Formula	Space group	Functional	Result
ZrNiSi2	Cmcm	r2SCAN meta-GGA	mean interband ε2 from 800 to 2500 nm 40
RbK2(CO3)2	R-3m, no. 166	HSE06 hybrid DFT	calculated gap of one spin 6.02 eV